Computed values

Sn2BiSb3Te8 (Cm), +0.75% biaxial strain in the (100) plane by rev-vdW-DF2 -> a-axis length 27.58 angstrom, cell length b 4.419 angstrom, unit-cell parameter c 7.664 angstrom, theoretical density 6.545 g/cm3, mean NN distance 3.089 angstrom, min. Te–1NN distance 3.010 angstrom
K5NaTe3 (P-62m) by DFT (PBEsol) (remark: doubtful: it includes the strain energy of another functional's geometry) -> formation energy per atom -0.82 eV atom⁻¹